Computed values

According to DFT (PBE), AlNi2Si3 (#224) has a ρ of 4.65 g/cm3, a formation energy with respect to competing phases of -43 meV atom⁻¹, an atomisation energy per atom of 4.89 eV atom⁻¹ and a density of states at the Fermi level of 0.27 per eV per atom.

According to r2SCAN meta-GGA, YPdC2 (Amm2) (no spin) has a ρ of 6.63 g/cm3, an atomisation energy per atom of 6.13 eV atom⁻¹ and a density of states at the Fermi level of 0.28 per eV per atom.